Calculated properties

NiAuSnSb, (11-20) film, about 10 Å thick (on the ordered crystal's own axes), with Ge for the outermost Sn
functional: PBEsol
vacuum work function: 4.66 eV

CrMn2Ga (110) surface (P4/mmm), slab thickness = 8.0 Å
functional: PBEsol
remark: doubtful
γ_surf: 2.16 J/m2

MgYbGa4 (P-6m2), point defect Sr_Yb, substituted fraction x = 1/6
functional: HSE06
remark: doubtful
electronic density of states near the Fermi level (within about 0.4 eV): 0.166 states/eV per atom

Ti2NbCN2 (I4mm), (100) surface, 4.6 Å film
functional: HSE06
vacuum work function: 3.38 eV

Mn2Fe5 (P-1)
functional: HSE12s
net magnetization: 3.34 μB/atom

LaNiO3 (R-3c)
functional: r2SCAN
a: 5.425 angstrom
unit-cell parameter c: 13.08 angstrom
expt.: a = 5.457, c = 13.146 Å (rhombohedral, hexagonal axes)

AuCu7Sn8 (P-3m1)
functional: HSE12s
electronic density of states near the Fermi level (within about 0.4 eV): 0.280 states/eV per atom

SrPtAuAl5 (100) surface (Imm2), slab thickness = 4.1 Å
functional: PBEsol
vacuum work function: 3.77 eV